binary-encounter-Bethe (BEB) theory on Hartree-Fock orbitals with an ωB97M-V threshold run on gaseous La(NH2)(OiPr)2, name: amidodiisopropoxolanthanum (remark: not checked against measurements) finished: total electron-impact ionization cross section at 10 eV = 0.310 Å², total electron-impact ionization cross section at 12 eV = 1.10 Å², total electron-impact ionization cross section at 15 eV = 3.40 Å², total electron-impact ionization cross section at 20 eV = 9.03 Å², total electron-impact ionization cross section at 30 eV = 17.4 Å², total electron-impact ionization cross section at 50 eV = 24.9 Å²
binary-encounter-Bethe (BEB) theory on G0W0 levels//ωB97X-D3(BJ) run on gaseous Zn(OSiMe3), name: (trimethylsiloxo)zinc (remark: not checked against measurements) finished: total electron-impact ionization cross section at 10 eV = 0.151 Å², total electron-impact ionization cross section at 12 eV = 0.844 Å², total electron-impact ionization cross section at 15 eV = 2.74 Å², total electron-impact ionization cross section at 20 eV = 6.76 Å², total electron-impact ionization cross section at 30 eV = 12.4 Å², total electron-impact ionization cross section at 50 eV = 16.9 Å²
binary-encounter-Bethe (BEB) theory on G0W0 levels//ωB97X-D3(BJ) run on gaseous AgCl(PMe3), name: chloro(trimethylphosphine)silver (remark: not checked against measurements) finished: total electron-impact ionization cross section at 10 eV = 0.387 Å², total electron-impact ionization cross section at 12 eV = 1.65 Å², total electron-impact ionization cross section at 15 eV = 4.20 Å², total electron-impact ionization cross section at 20 eV = 9.15 Å², total electron-impact ionization cross section at 30 eV = 16.2 Å², total electron-impact ionization cross section at 50 eV = 21.6 Å²
binary-encounter-Bethe (BEB) theory on G0W0 levels//ωB97X-D3(BJ) run on gaseous SiF2(NHtBu), name: (tert-butylamido)difluorosilicon (remark: not checked against measurements) finished: total electron-impact ionization cross section at 10 eV = 0.124 Å², total electron-impact ionization cross section at 12 eV = 0.485 Å², total electron-impact ionization cross section at 15 eV = 1.69 Å², total electron-impact ionization cross section at 20 eV = 5.33 Å², total electron-impact ionization cross section at 30 eV = 11.3 Å², total electron-impact ionization cross section at 50 eV = 16.6 Å²
binary-encounter-Bethe (BEB) theory on Hartree-Fock orbitals with an ωB97M-V threshold run on gaseous AsCl2(NHtBu), name: (tert-butylamino)dichloroarsine (remark: not checked against measurements) finished: total electron-impact ionization cross section at 10 eV = 0.0966 Å²
binary-encounter-Bethe (BEB) theory on G0W0 levels//ωB97X-D3(BJ) run on gaseous NiCl, name: nickel monochloride (remark: not checked against measurements; an electronic state is unsure) finished: total electron-impact ionization cross section at 10 eV = 0.0997 Å², total electron-impact ionization cross section at 12 eV = 0.585 Å², total electron-impact ionization cross section at 15 eV = 1.60 Å², total electron-impact ionization cross section at 20 eV = 2.99 Å², total electron-impact ionization cross section at 30 eV = 4.90 Å², total electron-impact ionization cross section at 50 eV = 6.70 Å²
binary-encounter-Bethe (BEB) theory on Hartree-Fock orbitals with an ωB97M-V threshold run on gaseous Fe(CO)(NO), name: carbonyl(nitrosyl)iron (remark: not checked against measurements; its ionization threshold is unsure; spin-contaminated) finished: total electron-impact ionization cross section at 10 eV = 0.303 Å², total electron-impact ionization cross section at 12 eV = 0.636 Å², total electron-impact ionization cross section at 15 eV = 1.21 Å²
binary-encounter-Bethe (BEB) theory on G0W0 levels//ωB97X-D3(BJ) run on gaseous NbPhF4, name: tetrafluoro(phenyl)niobium (remark: not checked against measurements) finished: total electron-impact ionization cross section at 10 eV = 0.0431 Å², total electron-impact ionization cross section at 12 eV = 0.689 Å², total electron-impact ionization cross section at 15 eV = 2.12 Å², total electron-impact ionization cross section at 20 eV = 6.26 Å², total electron-impact ionization cross section at 30 eV = 13.1 Å², total electron-impact ionization cross section at 50 eV = 19.4 Å²
binary-encounter-Bethe (BEB) theory on G0W0 levels//ωB97X-D3(BJ) run on gaseous Ir(SiH3)(CO)4, name: tetracarbonyl(silyl)iridium (remark: not checked against measurements) finished: total electron-impact ionization cross section at 10 eV = 0.221 Å², total electron-impact ionization cross section at 12 eV = 1.10 Å², total electron-impact ionization cross section at 15 eV = 3.08 Å², total electron-impact ionization cross section at 20 eV = 7.21 Å², total electron-impact ionization cross section at 30 eV = 14.2 Å², total electron-impact ionization cross section at 50 eV = 20.2 Å²
binary-encounter-Bethe (BEB) theory on G0W0 levels//ωB97X-D3(BJ) run on gaseous Te(CF3)2, name: bis(trifluoromethyl)tellurium (remark: not checked against measurements) finished: total electron-impact ionization cross section at 10 eV = 0.0918 Å², total electron-impact ionization cross section at 12 eV = 0.512 Å², total electron-impact ionization cross section at 15 eV = 1.38 Å², total electron-impact ionization cross section at 20 eV = 3.34 Å², total electron-impact ionization cross section at 30 eV = 7.56 Å², total electron-impact ionization cross section at 50 eV = 11.9 Å²
binary-encounter-Bethe (BEB) theory on G0W0 levels//ωB97X-D3(BJ) run on gaseous In(NH2)(NHtBu)2, name: amidobis(tert-butylamido)indium (remark: not checked against measurements) finished: total electron-impact ionization cross section at 10 eV = 0.669 Å², total electron-impact ionization cross section at 12 eV = 1.82 Å², total electron-impact ionization cross section at 15 eV = 5.45 Å², total electron-impact ionization cross section at 20 eV = 13.4 Å², total electron-impact ionization cross section at 30 eV = 24.9 Å², total electron-impact ionization cross section at 50 eV = 34.4 Å²
binary-encounter-Bethe (BEB) theory on G0W0 levels//ωB97X-D3(BJ) run on gaseous OsO3F, name: fluorotrioxoosmium (remark: not checked against measurements) finished: total electron-impact ionization cross section at 10 eV = 0.000787 Å², total electron-impact ionization cross section at 12 eV = 0.0756 Å², total electron-impact ionization cross section at 15 eV = 0.497 Å², total electron-impact ionization cross section at 20 eV = 2.20 Å², total electron-impact ionization cross section at 30 eV = 5.26 Å², total electron-impact ionization cross section at 50 eV = 8.40 Å²
binary-encounter-Bethe (BEB) theory on G0W0 levels//ωB97X-D3(BJ) run on gaseous Cu(acac)2, name: bis(acetylacetonato)copper (remark: not checked against measurements) finished: total electron-impact ionization cross section at 10 eV = 0.510 Å², total electron-impact ionization cross section at 12 eV = 1.62 Å², total electron-impact ionization cross section at 15 eV = 4.36 Å², total electron-impact ionization cross section at 20 eV = 11.2 Å², total electron-impact ionization cross section at 30 eV = 21.7 Å², total electron-impact ionization cross section at 50 eV = 31.3 Å²
binary-encounter-Bethe (BEB) theory on Hartree-Fock orbitals with an ωB97M-V threshold run on gaseous Co(CF3)(CO)4, name: tetracarbonyl(trifluoromethyl)cobalt (remark: not checked against measurements; its ionization threshold is unsure) finished: total electron-impact ionization cross section at 10 eV = 0.132 Å², total electron-impact ionization cross section at 12 eV = 0.374 Å², total electron-impact ionization cross section at 15 eV = 0.847 Å², total electron-impact ionization cross section at 20 eV = 2.29 Å², total electron-impact ionization cross section at 30 eV = 7.30 Å², total electron-impact ionization cross section at 50 eV = 13.1 Å²
binary-encounter-Bethe (BEB) theory on G0W0 levels//ωB97X-D3(BJ) run on gaseous MoCl3(NMe2), name: trichloro(dimethylamido)molybdenum (remark: not checked against measurements) finished: total electron-impact ionization cross section at 10 eV = 0.256 Å², total electron-impact ionization cross section at 12 eV = 0.971 Å², total electron-impact ionization cross section at 15 eV = 4.01 Å², total electron-impact ionization cross section at 20 eV = 9.60 Å², total electron-impact ionization cross section at 30 eV = 17.1 Å², total electron-impact ionization cross section at 50 eV = 22.9 Å²
binary-encounter-Bethe (BEB) theory on Hartree-Fock orbitals with an ωB97M-V threshold run on gaseous IrOBr, name: bromooxoiridium (remark: not checked against measurements) finished: total electron-impact ionization cross section at 10 eV = 0.00476 Å²